Calculated properties

elemental silicon-I, vanadium in an interstitial position, charge +1, spin 2, about D2d symmetry, nucleus: Si with 4 Si at 2.35 to 2.36 Å, 6.1 Å from the atom with the most spin, mean of 8 alike | r²SCAN on HSE06 geometries (remark: the ground state is unsure) | Voronoi spin population of the atom: 0.009 electrons